NiAlGe (space group F-43m), (331) surface, no spin by r²SCAN -> γ<sub>surf</sub> 1.54 J/m^2
tetragonal Ru<sub>3</sub>Ir<sub>2</sub>ZnSi<sub>4</sub> (space group P4/mmm) by r²SCAN -> formation enthalpy -0.59 eV per atom
cubic AuInSn (space group F-43m) by r²SCAN -> density ρ 9.77 g/cc, formation energy with respect to competing phases 14 meV/atom, energy of cohesion 3.22 eV per atom, DOS at E<sub>F</sub> 0.31 per eV per atom
Pd2RhTe3 (space group Pnma) by r²SCAN -> density ρ 9.12 g/cc, formation energy with respect to competing phases 68 meV/atom, energy of cohesion 3.76 eV per atom, DOS at E<sub>F</sub> 0.63 per eV per atom
Cu5GaGe5BO18 (space group P1) by r2SCAN+U -> net spin moment 0.00 μB/atom
trigonal Ca<sub>4</sub>Bi<sub>9</sub>CdSbO<sub>30</sub>(0001) (space group P3) by HSE06, as a correction to r2SCAN+rVV10 -> ionisation potential at the HSE06 level 8.90 eV, EA (HSE06, most stable surface) 6.44 eV
monoclinic La<sub>11</sub>AgNb<sub>4</sub>O<sub>28</sub> (space group Pm) by HSE06 -> formation enthalpy -3.17 eV per atom
NdThB2CN3 (space group R32) by r²SCAN (remark: 4f levels left out) -> calculated band gap 1.08 eV
orthorhombic NiIrGe<sub>2</sub>(001) (space group Pmn2<sub>1</sub>), without spin polarization by r²SCAN -> γ<sub>surf</sub> 1.71 J/m^2
monoclinic Na<sub>2</sub>ZnNiO<sub>4</sub> (space group P2/m) by HSE06 -> calculated minimum direct band gap 1.30 eV
tetragonal Cu<sub>2</sub>Ge<sub>2</sub>WSe<sub>4</sub>S<sub>4</sub> (space group P-42m) by r²SCAN -> net spin moment 0.00 μB/atom
cubic Gd<sub>4</sub>IrTe<sub>3</sub> (space group I-43m) by r2SCAN+rVV10 -> density ρ 8.61 g/cc, formation energy with respect to competing phases -2 meV/atom, energy of cohesion 5.48 eV per atom, DOS at E<sub>F</sub> 0.20 per eV per atom